First-principles data

Ga4InN5 [Immm] was studied in PET-OMat-S (machine-learned potential), where its Voigt–Reuss–Hill shear modulus equals 106.4 GPa, its Young's modulus E in the Hill approximation equals 267.9 GPa, its Poisson's ratio (Voigt–Reuss–Hill average) equals 0.259, its longitudinal wave velocity of the polycrystalline aggregate equals 6.673 km s⁻¹, its aggregate shear-wave velocity V_S equals 3.806 km s⁻¹ and its Debye temperature from elastic constants equals 575.4 K. ordered LiTa0.5Nb0.5O3 [R3] (under biaxial strain of +2.25% in the (10-10) plane) was studied in DFT-PBEsol, where its computed minimum vertical band gap equals 4.049 eV. FeAsS [P21/c] (-4.5% biaxial strain in the (100) plane, other dimensions held) was studied in DFT-PBE (remark: doubtful; without LO-TO splitting), where its maximum zone-center phonon frequency (no LO-TO splitting) equals 530 cm-1. Within DFT-PBEsol, TiTa2Co9 [P4/mmm] (at 2.5 GPa) is found to have a DOS within ~0.4 eV of E_F of 1.131 states/eV per atom. Measurements on LaS (Fm-3m) find a Debye temperature of 276 K (NaCl type, calorimetric, from specific heat at helium temperatures). Within DFT (LDA), NaCl-type LaS is found to have a C44 of 22.92 GPa, a Poisson's ratio (Voigt–Reuss–Hill average) of 0.299, a longitudinal wave velocity of the polycrystalline aggregate of 5.129 km s⁻¹, an aggregate shear-wave velocity V_S of 2.748 km s⁻¹ and a Debye temperature from elastic constants of 316.6 K. Pb2TiNbO6 [P4/mmm] was studied in DFT-PBE, where its lattice constant a equals 4.030 Å, its lattice constant c equals 8.057 Å, its theoretical density equals 8.262 g cm⁻³ and its avg. NN distance r_NN equals 2.157 Å. Within DFT-PBEsol, ordered Si0.5Ge0.5 [P-3m1] is found to have a lattice constant a of 3.913 Å, a lattice constant c of 19.39 Å, a theoretical density of 3.902 g cm⁻³, an avg. NN distance r_NN of 2.393 Å and a smallest separation between any silicon atom and another atom of 2.369 Å. Within DFT-PBEsol, HfNbSe8Zr2 [Pmm2] is found to have a V/N of 22.6 Å^3/atom.